monoclinic titanium tantalum silicide TiTaSi<sub>4</sub> [C2/m, No. 12] | PBE | density of states within about 0.4 eV of the Fermi level 0.406 states/eV per atom
ZrTi7Si8 [Amm2] | LDA (VWN) | density of states within about 0.4 eV of the Fermi level 0.594 states/eV per atom